Calculated properties

Mn3O4 (space group I-42m) by r2SCAN+U → computed Eg^dir 0.90 eV
Sn6SiO8 (space group F-43m, #216) by HSE06 hybrid DFT → computed Eg^dir 2.56 eV
AlRuO4 (space group C2/m, #12) by HSE06 hybrid DFT → computed Eg^dir 1.60 eV
lithium metahafnate (space group C2/c, #15) by DFT (PBE) → computed Eg^dir 4.46 eV
AuBrF (space group C2/m) by HSE06 hybrid DFT → computed Eg^dir 2.04 eV
Ba2MnSiN5 (space group Cc, #9) by r2SCAN meta-GGA → computed Eg^dir 0.27 eV
Sr3Lu2O5Cl2 (space group I4/mmm) by r2SCAN meta-GGA → computed Eg^dir 3.78 eV
NaClF2 (space group R-3m, #166) by DFT (PBE) → computed Eg^dir 2.45 eV
BaPr3O4N (space group Cmc2_1, #36) by DFT (PBE) (remark: 4f levels left out) → computed Eg^dir 1.74 eV
K4NbSb3O12 (space group R-3m, #166) by HSE06 hybrid DFT → computed Eg^dir 4.18 eV
rhenium(IV) fluoride (space group P2/c, #13) by r2SCAN meta-GGA → computed Eg^dir 2.29 eV
AgPdO2 (space group P2/m, #10) by HSE06 hybrid DFT → computed Eg^dir 1.78 eV